formula  symmetry  theory  remark  result
tetragonal RuPt  I4_1/amd, no. 141  LDA  doubtful: it includes the strain energy of another functional's geometry  heat of formation 0.03 eV/atom
tetragonal TiCu2  P4/nmm, no. 129  HISS  -  computed energy band gap 0.00 eV
trigonal Ti2RuAl3  P3m1, no. 156  PET-OMAD-S (machine-learned potential)  -  wavenumber of the lowest-lying optical phonon at the Brillouin zone centre (negative if imaginary) 77.98 cm-1
orthorhombic InAl2As3  Imm2, no. 44  PBEsol0  -  computed energy band gap 2.44 eV
tetragonal CaRu2SiGe  I4mm, no. 107  SevenNet-l3i5 (machine-learned potential)  -  heat of formation -0.64 eV/atom
K2CdTe2  Ibam  GGA-PBEsol  without LO-TO splitting  top zone-centre optical mode 160 cm-1
triclinic PtPdSe4  P-1, no. 2  r²SCAN+D3(BJ)  -  lattice parameter along the a axis 3.745 Å; cell length b 6.238 Å; lattice constant c 6.239 Å; crystal density 8.459 g cm⁻³; avg. NN distance r_NN 2.512 Å; average distance between Pd and its 6 nearest neighbours 2.526 Å
monoclinic VSn3S5Se3  Pm, no. 6  BEEF-vdW  doubtful: it relaxed to a cell whose proportions differ from the given one's by over 8%  heat of formation -0.45 eV/atom